Crystal  Space group  System  Method  Remark  Result
URh2Si2 (uranium rhodium silicide)  Fmmm, orthorhombic  -  PBEsol  -  longest center-to-vertex distance in the Si coordination polyhedron 2.391 angstrom
montroydite (HgO)  -  -  MS1  -  average electron effective mass 1.04 m_e
Ge3Si2C3  P-6m2  -  HSE06  -  theoretical direct band gap 0.439 eV
Ba3GeO4  P4/mmm, tetragonal  -  MACE-MPA-0 (machine-learned potential)  -  shear modulus (VRH average) 33.21 GPa; modulus of elasticity (Hill average) 84.34 GPa; elastic stiffness coefficient c11 114.9 GPa; elastic stiffness coefficient c12 50.68 GPa; elastic stiffness coefficient c13 33.29 GPa; elastic stiffness coefficient c33 92.19 GPa
CrRhNi2 intermetallic  F222, orthorhombic  (001)-plane biaxial strain: +1.2%  r2SCAN  doubtful  theoretical bandgap energy 0.00 eV
Ir5Ni  Amm2  -  MACE-MPA-0 (machine-learned potential)  -  shear modulus (VRH average) 135.4 GPa; modulus of elasticity (Hill average) 358.9 GPa; Poisson's ratio (Voigt–Reuss–Hill average) 0.326; polycrystalline P-wave velocity 5.086 km s⁻¹; v_t (polycrystal) 2.587 km s⁻¹; θ_D^el 358.5 K
Ca3Mg6BiSb2As3  P31m  -  sX-LDA  -  theoretical bandgap energy 1.08 eV
In2ZrCl6  P-31m  at 4.5 GPa  SCAN0  -  theoretical bandgap energy 2.83 eV
Hg2PoTe  P4/mmm, tetragonal  uniaxially strained by +3% along [110]  r2SCAN  -  lattice parameter a 4.418 angstrom; lattice constant c 6.114 angstrom; mass density 10.27 g/cm3; mean nearest-neighbour (NN) spacing 3.057 angstrom; d_min(Po–first shell) 3.057 angstrom; longest center-to-vertex distance in the Po coordination polyhedron 3.184 angstrom
Ba3La6CoCu2 intermetallic  P-31c, trigonal  -  vdW-DF3-opt1  doubtful: it includes the strain energy of another functional's geometry  relative energy vs. the P-31m ordering with 67% heteroatomic pairs -1.795 meV atom⁻¹
CoCu2  P-3m1  -  BLYP  -  lowest ω_opt(Γ) (< 0 if imaginary) 86.76 cm⁻¹
Au2CuBiO4 (gold copper bismuth oxide)  P1, triclinic  -  MS1  -  theoretical direct band gap 0.566 eV